| Crystal | Symmetry | Case | Method | Result |
|---|---|---|---|---|
| zinc-blende GeSi | F-43m | Nb on Ge's site, ordered model, charge +1, Nb relaxed off the site | r2SCAN meta-GGA | on-site force constant of Nb (softest direction) 6.6 eV/Å²; on-site force constant of Nb (intermediate direction) 17.4 eV/Å²; on-site force constant of Nb (stiffest direction) 17.4 eV/Å² |
| zinc-blende GaAs | F-43m | Nb on Ga's site, neutral, 2 unpaired electrons | r2SCAN meta-GGA | on-site force constant of Nb (in any direction) 13.9 eV/Å² |